Computed values

| compound | symmetry | theory | remark | density of states within about 0.4 eV of the Fermi energy [states/eV per atom] |
|---|---|---|---|---|
| VAgO$_{3}$ | Im$\bar{3}$ | DFT (PBEsol) | doubtful: the average over energy may be far from the value at the Fermi level itself, and can even change the other way | 0.370 |